Simulation summary

Formula	Symmetry	Case	Theory	Remark	Ordinary low-field Hall coefficient R_H for B ∥ a at 295 K (negative for electrons) [×10⁻¹⁰ m³/C]	Ordinary low-field Hall coefficient R_H for B ∥ b at 295 K (negative for electrons) [×10⁻¹⁰ m³/C]	low-field ordinary Hall coefficient R_H at 295 K for B ∥ c [×10⁻¹⁰ m³/C]	295 K ordinary Hall coeff. (low field, avg. over directions, − for electrons, + for holes) [×10⁻¹⁰ m³/C]
Li2In	Cmcm, No. 63	crystal structure from r2SCAN, cell edges c, a, b in order of increasing length	PBEsol + Boltzmann transport with a constant relaxation time	the same calculation in r2SCAN missed its lab check on Hall coefficients for a constant mean free path	1.93	0.771	1.77	1.49